formula & system & theory & remark & adsorption energy (negative if bound) [eV] \\
\hline
SiH2I2 on β-Si3N4(0001) (6.0 F/nm², 6.0 NH/nm²) & associative (non-dissociative) adsorption at 0.67 nm⁻² & ωB97M-V//r2SCAN+rVV10 & not checked against measurements & -0.55 \\